Computed values

With DFT-PBEsol, we obtain for Ag_Au (4-fold site) in BaAu3Ge (C2/m) (1/18 substitution) a density of states within about 0.4 eV of the Fermi energy of 0.379 states/eV per atom.